We ran r2SCAN, intrinsic part, bands filled at 300 K on Cu3Pd2Au4Te12 (space group P-31m) and found that its spin Hall conductivity in r2SCAN is -147 ħ/e S/cm and its spin Hall conductivity in r2SCAN with the spin along its own flow is 165 ħ/e S/cm.